First-principles data

compound & space group & theory & result \\
\hline
trigonal Ag$_{2}$LaAs$_{2}$ & P-3m1, trigonal & DFT (LDA) & density of states within about 0.2 eV of the Fermi level 0.568 states/eV per atom \\
Cu2IrGa & P4/mmm & optB88-vdW & density of states within about 0.2 eV of the Fermi level 0.265 states/eV per atom; mean Fermi velocity 6.528 10⁵ m/s \\